| Compound | Case | Functional | Remark | Initial-state Ga 1s binding-energy shift (relative to its element's mean in the defect-free film) [eV] | Initial-state Ga 1s binding-energy shift (relative to the same atom without the defect) [eV] |
|---|---|---|---|---|---|
| InGaZnO4 (amorphous, low density, 5.24 g/cm³) | Ga atom (neighbours O at 1.83, 1.89 and 1.90 Å; H at 1.61 Å; nearest metal Zn at 3.01 Å; 1.61 Å from the defect) at an O vacancy holding two H (charge 0; as two H on metals; the missing O was bonded to 1 In, 1 Ga and 1 Zn; nearest metals Ga at 1.7 Å, Zn at 1.8 Å, In at 2.7 Å, Zn at 2.8 Å and In at 3.5 Å) | DFT-r2SCAN | not checked against measurements; a learned potential made the glass; with the core hole its sign may differ | 0.19 | 0.43 |